First-principles data

r2SCAN+SOC predicts that cubic antiperovskite SnSr3O (biaxial ε∥ = -2.4%, (001) plane) has a volume of 26.3 Å3/atom.